Crystal & Space group & Method & Result \\
\hline
Zn3Ga4 & R-3 & r2SCAN & interband ε2 (0.5 eV) 342; interband ε2 (0.75 eV) 166; interband ε2 (1 eV) 86; interband ε2 (1.25 eV) 48; interband ε2 (1.5 eV) 29; interband ε2 (2 eV) 13 \\
LaCu5In7 & Imm2 & r2SCAN & interband ε2 (0.5 eV) 78; interband ε2 (0.75 eV) 41; interband ε2 (1 eV) 37; interband ε2 (1.25 eV) 46; interband ε2 (1.5 eV) 49; interband ε2 (2 eV) 28 \\
Sr2MgCu3As4 & P-4m2 & r2SCAN & interband ε2 (3 eV) 13; interband ε2 (5 eV) 8.6 \\
YGa3Al2 & C2/c & r2SCAN & interband ε2 (3 eV) 19; interband ε2 (5 eV) 6.2 \\
Y3Mg3PtCuZn & P-6 & r2SCAN & interband ε2 (3 eV) 7.7; interband ε2 (5 eV) 6.2 \\
TiNiCuZn & F-43m & r2SCAN & interband ε2 (0.5 eV) 51; interband ε2 (0.75 eV) 60; interband ε2 (1 eV) 31; interband ε2 (1.25 eV) 18; interband ε2 (1.5 eV) 13; interband ε2 (2 eV) 23 \\
Ca3LaPd8 & R3m & r2SCAN & interband ε2 (3 eV) 13; interband ε2 (5 eV) 6.1 \\
ScVFe4 & F-43m & r2SCAN & interband ε2 (3 eV) 13; interband ε2 (5 eV) 8.8 \\